DFT results

| formula | system | theory | remark | angle of emergence of the backscattered H from the normal [deg] | scattering angle of reflected H relative to the incident direction [deg] |
|---|---|---|---|---|---|
| clean TiN(100) | one impact of a neutral 5 eV H atom, incident along the normal, aimed at a point 0.1 Å from the highest Ti atom, on a line that passes 0.10 Å from Ti 0.2 Å below the top and 0.10 Å from N 2.2 Å below the top, slab at 0 K | r²SCAN molecular dynamics | not checked against measurements; one trajectory, not a mean; leaves out the loss to the electrons, which may be larger | 9 | 171 |